First-principles data

crystal  symmetry  system  method  remark  result
2H-WS2  P63/mmc  C on S's site next to interstitial H, 2H polytype, at the measured lattice, charge -1, C3v symmetry, local vibrational mode: the 2nd highest of 4, a bend or wag of H across its bond to C, 2-fold degenerate  DFT-r2SCAN  -  fraction of the mode's kinetic energy localized on the defect's H atom 0.89; fraction of the mode's kinetic energy localized on the defect's C atom 0.11
InP (F-43m) with S on 3.7% of the P sites (7.3×10²⁰ cm⁻³)  -  periodic array of neutral dopants, at the undoped r2SCAN+rVV10 lattice, no spin-orbit coupling  HSE06 on r2SCAN geometries  this method missed its lab check  calculated energy gap change of the dopant-free host with an equal number of excess electrons in a homogeneous neutralizing background -0.043 eV
C interstitial at the asymmetric 70° (10 $\bar{6}$ $\bar{4}$ 1)/(8 $\bar{6}$ $\bar{2}$ $\bar{9}$) grain boundary in hcp Ru  -  site ranked 39 of 94 from the most stable by a learned potential, 0.99 solute atoms per nm²  DFT-r2SCAN  not checked against measurements  segregation energy vs. lowest-energy bulk site in Ru (E$_{seg}$ < 0: bound) -0.85 eV
amorphous In-Ga-Zn oxide (In:Ga:Zn = 3:1:1)  -  Ga atom (neighbours O at 1.86, 1.87, 1.88 and 1.89 Å; nearest metal Ga at 2.98 Å; 3.97 Å from the defect) at an O vacancy holding one H (charge 0; as H on metal; the missing O was bonded to 2 In, 1 Ga and 1 Zn; nearest metals In at 2.0 Å, In at 2.1 Å, In at 2.5 Å, Zn at 2.6 Å and Ga at 3.2 Å)  LAK on r2SCAN geometries  a learned potential made the glass; this form is never the stable one in HSE06  integrated s spin density within the atom's PAW sphere 0.003 electrons; spin-up minus spin-down p occupancy of the atom's PAW sphere 0.004 electrons; on-site d spin population (PAW sphere) 0.002 electrons
the gas-phase reaction Cu(nacnac)2 → Cu(nacnac) + nacnac  -  nacnac: N,N'-dimethyl-2,4-pentanediiminato  ωB97M-V//PBE0-D3(BJ)  not checked against measurements  bond dissociation enthalpy (BDE) at 298 K 255.1 kJ mol⁻¹; Gibbs energy change on reaction at 298 K and 1 bar 187 kJ mol⁻¹; Gibbs energy change on reaction at 500 K and 1 bar 140 kJ mol⁻¹; Gibbs energy change on reaction at 700 K and 1 bar 94 kJ mol⁻¹
clean molybdenum (110) surface  -  ordered monolayer of the thiol C6H6S (R-SH → RS* + ½ H2, R = phenyl)  BEEF-vdW on rev-vdW-DF2 geometries  this kind of calculation missed its lab check  most stable coverage by energy per molecule (among 3.58, 4.09 and 4.77) 4.09 molecules/nm²
gaseous GaH2(OH2)  -  name: aquadihydridogallium  ωB97M-V without VV10//ωB97X-D3(BJ)  -  dipole moment μ 3.30 D
an O vacancy near the interface of amorphous SiO2 on β-Ga2O3(-201)  -  1.0 Å into the β-Ga2O3 from interface 1, total charge +1, reaction: H in the O vacancy → the vacancy + H on a nearby anion  DFT-r2SCAN  one path at one site in one model; only H's modes are counted; not checked against measurements  ZPE correction to the forward barrier (H) -0.088 eV; zero-point correction to the forward migration or reaction barrier for ²H -0.062 eV; ΔE$_{ZPE}$,rev (H) -0.172 eV; ΔZPE of the reverse barrier with deuterium -0.121 eV; ZPE correction to the reaction energy (H) 0.084 eV; ΔZPE of reaction for D 0.059 eV
the Al vacancy on Al/Cu-terminated D513 Cu2Al3(10-10)  -  ideal cut, lowest-energy termination  RPBE + transition-state theory with r2SCAN vibrations  the same calculation in r2SCAN missed its lab check on pure metals' adatoms; its lowest form is Cu vacancy plus Cu on Al's site; a lower form of the defect may exist; this ideal face wouldn't be stable in equilibrium  log10 of the in-plane defect diffusivity perpendicular to [010] in cm²/s at 300 °C -15.3; log10 of the surface mass-transport diffusivity δD (cm³/s) at 100 °C across [010], stoichiometric crystal -35.5; log10 of the surface mass-transport diffusivity δD (cm³/s) at 300 °C across [010], stoichiometric crystal -25.9; log10 of the surface mass-transport diffusivity δD (cm³/s) at 400 °C across [010], stoichiometric crystal -23.3
Zn–Cl bond scission of ZnCl* to Zn* + Cl* over Cu(111)  -  -  harmonic transition-state theory on RPBE//rev-vdW-DF2  -  log10(k$_f$/s⁻¹) at 200 °C 5.8; log10(k$_f$/s⁻¹) at 300 °C 6.9; log10(k$_f$/s⁻¹) at 400 °C 7.7; log10 of the backward rate constant in site⁻¹ s⁻¹ at 300 °C and unit coverages 12.6
SiMe3F adsorbed on Si0.5Ge0.5(100)-(2×1), with one H on each dimer atom  -  coverage 0.82 per nm², intact  r2SCAN+rVV10  not checked against measurements; one random arrangement of the alloy  E$_{slab}$+ads − E$_{slab}$ − E$_{ads}$,free -0.34 eV
W(100) with one W atom 4.6 Å below the surface replaced by Sb  -  -  BEEF-vdW on rescaled rev-vdW-DF2 geometries  the same calculation in rev-vdW-DF2 missed its lab check on pure metals  formation energy of substitutional Sb at the W site relative to SbH$_3$(g) − 3/2 H$_2$(g) and W(s) 1.23 eV
indium gallium oxide (amorphous, 1 In per 1 Ga)  -  O atom (bonded to 3 In and 1 Ga; 3.67 Å from the defect) at interstitial H (charge -1; as H on metal; nearest metals In at 1.9 Å, In at 2.3 Å, In at 2.7 Å, In at 3.2 Å and Ga at 3.4 Å)  LAK on r2SCAN geometries  such values missed their lab check; a learned potential made the glass; usually not the lowest form at this charge  NQCC C_Q for ¹⁷O 2.81 MHz
solid Ir(C15H23Si2)(cod) (C15H23Si2 has SMILES C[Si](C)(C)c1cc([Si](C)(C)C)[c-]2ccccc12)  -  molecular crystal, space group P21/c, 4 formula units per primitive cell, hypothetical packing copied from the Co analogue  r2SCAN+rVV10//rev-vdW-DF2  the same calculation in rev-vdW-DF2 missed its lab check on differences between like compounds  energy of sublimation in the static-lattice approximation 141.7 kJ mol⁻¹; latent heat of sublimation at 298 K, estimated by subtracting 2RT from the static energy 136.8 kJ mol⁻¹
HfO$_2$:Bi (6.25 cat%) in the monoclinic P21/c phase with compensating V_O on 1.56% of sites  -  stress-free, one quasi-random Hf30Bi2O63 cell  r2SCAN+rVV10  not checked against measurements  energy referenced to the polar Pca21 structure -24.3 meV per formula unit
wurtzite CdSe  P63mc  Sn on Cd's site  r2SCAN+rVV10  -  unpaired-spin count for q = +2 0.0; unpaired-spin count for q = +1 1; unpaired-spin count for q = 0 0.0
amorphous phase of In-Ga-Zn-O with 1:3:2 cation stoichiometry  -  O atom (bonded to 1 In, 1 Ga and 1 Zn at 1.83 to 2.08 Å), defect-free, quenched sample 4  r2SCAN with semicore states  such values missed their lab check; a learned potential made the glass  NQCC C_Q for ¹⁷O 4.35 MHz
clean Si(100)-p(2×2) with buckled dimers  -  F atom (in F3S; bonded to S; F-S 1.61 Å) of reacted SF6 (split into F3S (on Si) and 3 × F (on Si)), coverage 0.85 per nm²  r2SCAN+rVV10  other products may be lower  Δz above the uppermost heavy atom of the adsorbate-free surface 1.3 angstrom
a-InGaZnO$_4$ (cooling rate 270 K/ps)  -  O atom (bonded to 1 In, 1 Ga and 1 Zn at 1.82 to 2.21 Å), defect-free, quenched sample 6  LAK on r2SCAN geometries  such values missed their lab check; a learned potential made the glass  NQCC C_Q for ¹⁷O 5.10 MHz
S–Ga pair (neutral atoms, isolated)  -  lowest electronic state found, spin-unrestricted  scalar-relativistic LDA  unlike r2SCAN's  number of unpaired electrons (n$_α$ − n$_β$) at r = 0.35 Å 1
bare RuAl(110)  -  Cl atom (bonded to Al and 2 Ru of the surface; one of 2 alike) of reacted Cl2 (split into 2 × Cl (on Al and Ru)), coverage 1.00 per nm²  r2SCAN ΔSCF on r2SCAN+rVV10 geometries  its lab check passed, but had no case like this; other products may be lower  Cl 2p3/2 BE (vs. E$_F$, one-point calibration to experiment) 198.94 eV
gas-phase dissociation HfMe3⁻ → HfMe2 + CH3⁻  -  -  ωB97M-V//ωB97X-D3(BJ)  not checked against measurements; the spin-orbit correction may lower a closed shell slightly too much  energy change on dissociation at 0 K 3.42 eV
a-Ta$_2$O$_5$ with an OH site density of 4.7 sites/nm²  -  tetraisopropoxohafnium adsorbed, 1.27 nm² cell  ωB97M-V//r2SCAN+rVV10  not checked against measurements; one patch of a glass that a learned potential made; the adsorbed molecule has a nearly broken bond; the slab has a lower form  adsorption energy of the intact molecule, negative when bound -3.23 eV
hydrogenated a-SiC containing 42 atom % H (Si$_{40}$C$_{44}$H$_{60}$ supercell)  -  reaction Si-C + H2O → Si-OH + H-C of one molecule with one Si-C bond, at one 1.91 Å bond picked for a low product, with the attacked Si bonded to 1 H and 3 C, and the leaving C to 1 H and 3 Si at angles of 101°, 103° and 131° to the bond  r2SCAN+rVV10  the glass is a bond-switching model  zero-point energy correction to the pre-reaction complex energy (relative to the free gas and the empty glass) 0.08 eV; zero-point energy correction to the transition-state energy relative to the free gas and the empty glass 0.03 eV; zero-point energy correction to the reaction energy (relative to the free gas and the empty glass) 0.12 eV